DFT results

With Slack's formula on r²SCAN+rVV10's elastic constants, we obtain for MgGa2Br8 (C2/m) a κ_L (Slack, 300 K) of 0.3 W/m-K.
With Slack's formula on r²SCAN's elastic constants, we obtain for P5S (Imm2) a κ_L (Slack, 300 K) of 3.3 W/m-K.